Simulation summary

DFT (r2SCAN) predicts that PrLiO2 (#14) has a maximum polar-mode LO frequency ω_LO of 667 1/cm.